First-principles data

Formula & Symmetry & Case & Theory & Result \\
\hline
MgLi2 & Fd-3m & +1% biaxial strain in the (001) plane & SevenNet-0 (machine-learned potential) & lowest optical phonon at the zone centre (negative if imaginary) -26.27 cm⁻¹ \\
Sn₂FeNbO₆ & P4/mmm & pressurized to 3 GPa & PBEsol & lattice constant a 3.913 Å; lattice constant c 7.725 Å; density 6.770 g/cm³; mean distance to the nearest neighbour 2.057 Å; shortest distance from Fe to its first shell of neighbours 1.892 Å; longest distance from Fe to its first shell of neighbours 1.956 Å \\
Sn₃C & P3m1 & - & PET-OMat-S (machine-learned potential) & volume 24.2 Å³ per atom \\
Ru2Ni2CuAl5 & P2/m & +2.4% uniaxial strain along [001], other dimensions held & revTPSS & density of states within about 0.2 eV of the Fermi level 0.339 states/eV per atom \\